Calculated properties

Q: What does DFT-PBEsol give for the (010) surface of BaPd2SbBi in Pmm2 (12.2 Å film)?
A: The D(E) averaged from about 0.2 eV below to about 0.2 eV above E$_{F}$ is 0.556 states/eV per atom.

Q: What does DFT-r2SCAN give for the (11$\bar{2}$0) surface of MoN (molybdenum mononitride) in #194 (5.7 Å film)?
A: The D(E) averaged from about 0.2 eV below to about 0.2 eV above E$_{F}$ is 0.497 states/eV per atom.

Task: estimate the DFT-PBEsol result for rocksalt scandium bismuthide in #225.
Answer: D(E) averaged from about 0.2 eV below to about 0.2 eV above E$_{F}$ 0.198 states/eV per atom and mean carrier speed at the Fermi energy 6.443 10⁵ m/s

Q: What does DFT-PBEsol give for rocksalt indium(III) nitride (110) (4.9 Å film)?
A: The D(E) averaged from about 0.2 eV below to about 0.2 eV above E$_{F}$ is 0.366 states/eV per atom.

Task: estimate the DFT-r2SCAN result for the (111) surface of PdSe$_{2}$ (palladium diselenide) in #205 (10.9 Å film).
Answer: D(E) averaged from about 0.2 eV below to about 0.2 eV above E$_{F}$ 0.679 states/eV per atom

Task: estimate the SCC-DFTB (tight binding) result for silicon-II (110) (6.8 Å film) (remark: doubtful: the k-mesh, or the interpolation on it, may be too coarse).
Answer: D(E) averaged from about 0.2 eV below to about 0.2 eV above E$_{F}$ 0.545 states/eV per atom

Task: estimate the DFT-PBE result for the (110) surface of HfCu in Pm-3m (6.8 Å film).
Answer: D(E) averaged from about 0.2 eV below to about 0.2 eV above E$_{F}$ 1.355 states/eV per atom

Task: estimate the DFT-r2SCAN result for a two-dimensional crystal of Al$_{2}$InP$_{3}$ in #156 (2 layers).
Answer: D(E) averaged from about 0.2 eV below to about 0.2 eV above E$_{F}$ 0.447 states/eV per atom